DFT results

Q: What does TASK give for V(Ga)× (site 2 of 2) in orthorhombic Ba2InGa3 (space group No. 69) (24-atom cell)?
A: The density of states within about 0.4 eV of the Fermi level is 0.441 states/eV per atom.

Task: estimate the DFT-r2SCAN result for Au(Rh) in C15 LaRh2 (space group No. 227) (1 in 16) (remark: doubtful: the average over energy may be far from the value at the Fermi level itself, and can even change the other way).
Answer: density of states within about 0.4 eV of the Fermi level 0.563 states/eV per atom

Q: What does optB88-vdW give for V(C)× in monoclinic Sn2Si5C (space group No. 6) (32-atom cell)?
A: The density of states within about 0.4 eV of the Fermi level is 0.200 states/eV per atom.

Q: What does r2SCAN+SOC give for In(Ge) in tetragonal La4GeAs2 (space group No. 122) (1 in 4)?
A: The density of states within about 0.4 eV of the Fermi level is 0.763 states/eV per atom.

Q: What does DFT-HSE06 give for Li substituting for Pd (site 3 of 4) in TiPd9Al2 (space group P4/mmm) (1 in 36)?
A: The density of states within about 0.4 eV of the Fermi level is 0.369 states/eV per atom.

Task: estimate the SG4 result for monoclinic PtNi5GeSi5 (space group No. 6).
Answer: density of states within about 0.4 eV of the Fermi level 0.288 states/eV per atom

Task: estimate the DFT (LDA) result for NiAs-type TiSe.
Answer: density of states within about 0.4 eV of the Fermi level 0.723 states/eV per atom

Task: estimate the N12 result for Si(In) in orthorhombic Pd5In2Ge (space group No. 55) (1 in 8).
Answer: density of states within about 0.4 eV of the Fermi level 0.372 states/eV per atom

Task: estimate the BEEF-vdW result for Mn(Fe)× in cubic Mn2FeAl (space group No. 216) (32-atom cell).
Answer: density of states within about 0.4 eV of the Fermi level 1.227 states/eV per atom and spin polarisation near the Fermi level 16.10 %

Q: What does HSE06+D3(BJ) give for monoclinic Hf3ZrSeTe7 (space group No. 8)?
A: The density of states within about 0.4 eV of the Fermi level is 0.133 states/eV per atom.

Task: estimate the DFT-HSE06 result for Mg(Rh)× (14-fold site) in rhombohedral MgZr3Rh4 (space group No. 166) (32-atom cell).
Answer: density of states within about 0.4 eV of the Fermi level 0.556 states/eV per atom

Task: estimate the rev-vdW-DF2 result for Al(Co) in hexagonal WCo (space group No. 194) (1 in 18).
Answer: density of states within about 0.4 eV of the Fermi level 0.941 states/eV per atom

Task: estimate the vdW-DF3-opt2 result for monoclinic Y6P5Bi (space group No. 12).
Answer: density of states within about 0.4 eV of the Fermi level 0.153 states/eV per atom

Q: What does DFT-PBEsol give for triclinic Bi3SbAsSe2 (space group No. 2)?
A: The density of states within about 0.4 eV of the Fermi level is 0.329 states/eV per atom and the energy of mixing from Bi3Sb2Se2 and Bi3As2Se2 in the C2/m structure is 5.625 meV/atom.

Q: What does DFT-PBEsol give for orthorhombic SnSi5C4Ge2 (space group No. 25)?
A: The density of states within about 0.4 eV of the Fermi level is 0.156 states/eV per atom.

Q: What does optB88-vdW give for Nb6Ag3Hg (space group Amm2)?
A: The density of states within about 0.4 eV of the Fermi level is 0.627 states/eV per atom.

Task: estimate the HISS result for TiCr (space group P63/mmc).
Answer: density of states within about 0.4 eV of the Fermi level 0.927 states/eV per atom

Task: estimate the r2SCAN+rVV10 result for V(S)× (site 2 of 3) in orthorhombic TaMoS3Te (space group No. 44) (24-atom cell) (remark: doubtful: the cells may differ in a second way, such as a distortion that only some of them made, so their differences needn't come from the stated change).
Answer: density of states within about 0.4 eV of the Fermi level 0.385 states/eV per atom

Task: estimate the DFT-PBEsol result for O(i)× in cubic Ni7Zn (space group No. 225) (32-atom cell).
Answer: density of states within about 0.4 eV of the Fermi level 1.262 states/eV per atom, spin polarisation near the Fermi level -42.64 % and largest spin moment on one atom 0.569 μB

Task: estimate the DFT-PBEsol result for Fe(Co) (11-fold site) in hexagonal CaCo6As4 (space group No. 187) (1 in 18).
Answer: density of states within about 0.4 eV of the Fermi level 0.708 states/eV per atom, spin polarisation near the Fermi level -0.18 %, net spin moment of the cell 0.135 μB and largest spin moment on one atom 0.102 μB

Q: What does HLE17 give for V(P)× in tetragonal Y2Ir5P2 (space group No. 123) (36-atom cell)?
A: The density of states within about 0.4 eV of the Fermi level is 0.530 states/eV per atom.

Q: What does r2SCAN+SOC give for Sn(Mg) in hexagonal Mg3Zr4 (space group No. 176) (1 in 12)?
A: The density of states within about 0.4 eV of the Fermi level is 0.767 states/eV per atom.

Q: What does DFT-PBEsol give for V(Ta)× in orthorhombic TaNb2W4Mo (space group No. 47) (32-atom cell)?
A: The density of states within about 0.4 eV of the Fermi level is 0.625 states/eV per atom.

Q: What does MS-PBEl give for P(Sb)× in tetragonal Ca2Sc2Sb2P (space group No. 139) (35-atom cell)?
A: The density of states within about 0.4 eV of the Fermi level is 0.577 states/eV per atom.